At the r2SCAN+rVV10 level, the (321) facet of cubic Al6Ca4O13 (space group I-43m, cubic) (remark: may be polar) shows a surface energy per unit area of 1.60 J m-2.